Calculated properties

[transition-state theory on HSE06-D3(BJ)//r2SCAN+rVV10] (10-10) α-quartz SiO2 bearing 7.6 vicinal OH groups per nm², etch step (*O)3Si(OH) + HF(g) + NH3(g) → (*O)2SiF(OH) + *OH + NH3(g) (HF breaking the Si-O back bond, with NH3 as the proton's relay), 1.31 nm² supercell (remark: r2SCAN+rVV10 missed its lab check on barriers; a higher saddle may lie on the way; a proton is already shared or passed in the adsorbed state; the products lie above the transition state): log10 of the rate constant of crossing the barrier in s⁻¹ (from the adsorbed state, 25 °C) = -19.4, log10 of the rate constant of crossing the barrier in s⁻¹ (from the adsorbed state, 250 °C) = -5.4, log10 of the rate constant of crossing the barrier in s⁻¹ (from the adsorbed state, 600 °C) = 2.1